First-principles data

Compound & Symmetry & Case & Functional & Volume [Å³ per atom] \\
\hline
hafnium rhodium germanide (HfRhGe) & P-62m & (0001)-plane biaxial strain: +1.5% & PET-OMAD-S (machine-learned potential) & 16.2 \\